{"formula": "monoclinic RuNi2Li3O6", "sg": "No. 5", "xc": "r²SCAN+U", "calculated density [g/cm^3]": 5.27}
{"formula": "BaZnAl", "sg": "Imm2", "xc": "r2SCAN", "calculated density [g/cm^3]": 4.68, "decomposition energy (negative if stable) [meV per atom]": 53, "cohesive energy [eV/atom]": 2.59, "density of states at the Fermi energy [per eV per atom]": 0.56}
{"formula": "ferruccite (NaBF4)", "xc": "PBE", "calculated density [g/cm^3]": 2.37, "decomposition energy (negative if stable) [meV per atom]": -171, "cohesive energy [eV/atom]": 4.95, "experiment": "density = 2.47 g/cm³ (293.15 K)"}
{"formula": "orthorhombic HfCuKTe3", "sg": "No. 63", "xc": "r²SCAN+rVV10", "calculated density [g/cm^3]": 6.43, "decomposition energy (negative if stable) [meV per atom]": 5, "cohesive energy [eV/atom]": 4.11}